{"formula": "V_O defect in the interface region of a-Al2O3 on a-InGa3Zn2O8", "case": "0.3 Å into the amorphous InGa3Zn2O8 from interface 1, total charge 0, reaction: the O vacancy + H2 → 2 H on its cations", "xc": "HSE06", "remark": "one path at one site in one model; the products have a lower arrangement; not checked against measurements", "formation energy of the final state from the neutral site and gas-phase H2 [eV]": 1.08}
{"formula": "normal Zn-O bond near the interface of a-HfO2 on a-InGa3Zn2O8", "case": "0.3 Å into the amorphous HfO2 from interface 1, total charge 0, reaction: Zn-O + H2 → Zn-H + H-O", "xc": "HISS", "remark": "one path at one site in one model; the bonds that change differ from those named; an end point may not be fully relaxed; may include a change elsewhere in the stack; the end differs between HSE06 and r2SCAN; not checked against measurements", "formation energy of the final state from the neutral site and gas-phase H2 [eV]": 0.44}
{"formula": "an O vacancy near the interface of amorphous Al2O3 on ZnO(11-20)", "case": "0.5 Å into the amorphous Al2O3 from interface 1, total charge 0, reaction: the O vacancy + H2 → 2 H on its cations", "xc": "RPBE", "remark": "one path at one site in one model; the products have a lower arrangement; not checked against measurements", "formation energy of the final state from the neutral site and gas-phase H2 [eV]": 0.29}
{"formula": "vacant O site near the boundary between HfO2/SiO2 and a Si0.75Ge0.25(001) layer constrained to the in-plane Si lattice constant", "case": "2.6 Å into the amorphous SiO2 from interface 1, the upper (001) face of Si0.75Ge0.25 against SiO2, total charge 0, reaction: among the atoms of Si-Si + H2, a step that breaks H-H and forms Hf-O, Si-H and Si-H", "xc": "RPBE", "remark": "one path at one site in one model; not checked against measurements", "formation energy of the final state from the neutral site and gas-phase H2 [eV]": -1.63}
{"formula": "regular In–O bond near the amorphous Al2O3/bixbyite In2O3(001) heterojunction", "case": "0.6 Å into the bixbyite In2O3 from interface 2, total charge 0, reaction: In-O + H2 → In-H + H-O", "xc": "r²SCAN", "remark": "one path at one site in one model; the end is hardly a minimum; not checked against measurements", "formation energy of the final state from the neutral site and gas-phase H2 [eV]": 1.90}
{"formula": "O vacancy near the interface of orthorhombic Hf0.5Zr0.5O2(100) on amorphous Al2O3", "case": "0.0 Å into the amorphous Al2O3 from interface 1, total charge 0, reaction: among the atoms of the O vacancy + H2, a step that breaks Al-H and Al-H and forms Zr-H and Hf-H", "xc": "RPBE", "remark": "one path at one site in one model; the products have a lower arrangement; not checked against measurements", "formation energy of the final state from the neutral site and gas-phase H2 [eV]": -0.45}
{"formula": "O vacancy near the interface of HfO2/SiO2 on the (001) surface of Si", "case": "1.1 Å into the amorphous HfO2 from interface 2, the first interface of SiO2 with HfO2, total charge 0, reaction: the O vacancy + H2 → 2 H on its cations", "xc": "r²SCAN", "remark": "one path at one site in one model; the H2 is bound to the site; not checked against measurements", "formation energy of the final state from the neutral site and gas-phase H2 [eV]": -1.78}
{"formula": "normal Zn-O bond near the interface of a-HfO2 on a-InGaZnO4", "case": "0.4 Å into the amorphous HfO2 from interface 1, total charge 0, reaction: Zn-O + H2 → Zn-H + H-O", "xc": "r²SCAN", "remark": "one path at one site in one model; the products have a lower arrangement; not checked against measurements", "formation energy of the final state from the neutral site and gas-phase H2 [eV]": 1.84}
{"formula": "V_O defect in the interface region of a-SiO2 on a-InGaZnO4", "case": "6.3 Å into the amorphous InGaZnO4 from interface 2, total charge 0, reaction: the O vacancy + H2 → 2 H on its cations", "xc": "RPBE", "remark": "one path at one site in one model; the products have a lower arrangement; not checked against measurements", "formation energy of the final state from the neutral site and gas-phase H2 [eV]": 1.23}